Q: What does HSE06 on r2SCAN geometries give for Bi-doped Ge (Fd-3m, 3.12 at.% substitutional Bi, 1.4×10²¹ cm⁻³) (periodically doped with neutral impurities, r2SCAN cell parameters from before doping, excluding SOC, CB edge read at the L point) (remark: not checked against measurements)?
A: The energy of the Γ valley above the CBM (undoped) is -0.047 eV, the Gamma-valley energy shift with respect to the CB edge due to doping is 0.015 eV, the E_c(0.81 ΓX) − E_CBM in the undoped host is 0.323 eV and the doping-induced change in the Δ-valley energy (k = 0.81 ΓX) relative to the conduction band edge is -0.041 eV.

Task: estimate the LAK on r2SCAN geometries result for 0.781 at.% Te-substituted Ge (Fd-3m, impurity density 3.4×10²⁰ cm⁻³) (periodically doped with neutral impurities, r2SCAN cell parameters from before doping, excluding SOC, CB edge read at the L point) (remark: not checked against measurements; its carriers are neither clearly free nor bound).
Answer: energy of the Γ valley above the CBM (undoped) 0.032 eV, Gamma-valley energy shift with respect to the CB edge due to doping 0.016 eV, E_c(0.81 ΓX) − E_CBM in the undoped host 0.300 eV and doping-induced change in the Δ-valley energy (k = 0.81 ΓX) relative to the conduction band edge -0.056 eV

Q: What does r2SCAN meta-GGA give for Ge (Fd-3m) with Te on 1.85% of the Ge sites (8.1×10²⁰ cm⁻³) (periodic array of neutral dopants, at the undoped r2SCAN lattice, no spin-orbit coupling, conduction band edge taken at L) (remark: not checked against measurements)?
A: The energy of the Γ valley above the CBM (undoped) is -0.062 eV, the Gamma-valley energy shift with respect to the CB edge due to doping is 0.138 eV, the E_c(0.81 ΓX) − E_CBM in the undoped host is 0.346 eV and the doping-induced change in the Δ-valley energy (k = 0.81 ΓX) relative to the conduction band edge is 0.038 eV.

Task: estimate the r2SCAN meta-GGA result for Ge (Fd-3m) with Al on 0.781% of the Ge sites (3.4×10²⁰ cm⁻³) (periodic array of neutral dopants, at the undoped r2SCAN lattice, no spin-orbit coupling, conduction band edge taken at L) (remark: not checked against measurements).
Answer: energy of the Γ valley above the CBM (undoped) -0.062 eV, Gamma-valley energy shift with respect to the CB edge due to doping 0.010 eV, E_c(0.81 ΓX) − E_CBM in the undoped host 0.346 eV and doping-induced change in the Δ-valley energy (k = 0.81 ΓX) relative to the conduction band edge -0.008 eV

Q: What does r2SCAN meta-GGA give for 1.85 at.% Si-substituted Ge (Fd-3m, impurity density 8.1×10²⁰ cm⁻³) (periodically doped with neutral impurities, r2SCAN cell parameters from before doping, excluding SOC, CB edge read at the L point) (remark: not checked against measurements)?
A: The energy of the Γ valley above the CBM (undoped) is -0.062 eV, the Gamma-valley energy shift with respect to the CB edge due to doping is 0.018 eV, the E_c(0.81 ΓX) − E_CBM in the undoped host is 0.346 eV and the doping-induced change in the Δ-valley energy (k = 0.81 ΓX) relative to the conduction band edge is -0.018 eV.

Q: What does TASK on r2SCAN geometries give for Ge (Fd-3m) with Ga on 3.12% of the Ge sites (1.4×10²¹ cm⁻³) (periodic array of neutral dopants, at the undoped r2SCAN lattice, no spin-orbit coupling, conduction band edge taken at L) (remark: not checked against measurements)?
A: The energy of the Γ valley above the CBM (undoped) is -0.077 eV, the Gamma-valley energy shift with respect to the CB edge due to doping is 0.026 eV, the E_c(0.81 ΓX) − E_CBM in the undoped host is 0.439 eV and the doping-induced change in the Δ-valley energy (k = 0.81 ΓX) relative to the conduction band edge is -0.033 eV.